Simulation summary

alpha-aluminum(III) oxide, zirconium substituting for aluminum adjacent to chlorine substituting for oxygen, charge 0, spin 1, about C1 symmetry, nucleus: O with 3 Al at 1.79 to 1.90 Å and 1 Zr at 2.11 Å, 2.11 Å from the atom with the most spin by HSE (remark: the ground state is unsure) → ¹⁷O A-tensor eigenvalue of smallest magnitude 2.35 MHz, principal component of A(¹⁷O) with the second-largest magnitude 3.92 MHz, oxygen-17 hyperfine interaction tensor eigenvalue farthest from zero -5.52 MHz, core spin-polarisation contribution to A_iso(¹⁷O) 1.84 MHz